DFT results

Crystal; Case; Functional; Result
first transition state in GaP hydrolysis in liquid water, modeled as Ga-P bond breaking in the Ga(OH)2(H2O)-PH2 cluster; "2 further explicit waters, in pure water, hydrolysis; at this point: H transfer"; ωB97M-V/SMD//B3LYP-D4; "Wiberg bond index (WBI) for the Ga-P bond to the departing group 0.74; IAO-derived charge of the gallium center 1.18 e; IAO charge on the leaving P -0.01 e"
the third intermediate in the aqueous oxidation of the Ga-P bond of Ga(OH)2(H2O)-PH2 (a cluster model of GaP) by Br2; "3 further explicit waters, etchant at 1 mol/L, multistep oxidation; at this point: with the bond whole and a new group other than water on the metal after the oxidant has split"; ωB97M-V/SMD//B3LYP-D4; "Wiberg bond index (WBI) for the Ga-P bond to the departing group 0.56; IAO-derived charge of the gallium center 1.07 e; IAO charge on the leaving P 0.41 e; new-bond Ga–Br Wiberg index 0.49"